Computed values

Calculations on a Zn atom (bonded to 4 O at 1.89 to 2.05 Å) in amorphous InGaZnO4 (defect-free, quenched sample 3) with HSE06 on r²SCAN geometries (remark: such values missed their lab check; a learned potential made the glass) yield an electric quadrupole interaction constant C_Q(⁶⁷Zn) of 18.4 MHz.